Computed values

| Formula | Symmetry | System | Theory | Result |
|---|---|---|---|---|
| Fe$_5$Ir | #65 | (100)-oriented surface, 6.1 Å film | HSE06 | E$_{vac}$ − E$_F$ 4.73 eV |
| MnPd2O6 | P-31m | - | PBEsol+DMFT | largest lasting magnetic moment of any d shell in the paramagnetic regime 2.939 μ_B; max. instantaneous d moment 3.136 μ_B |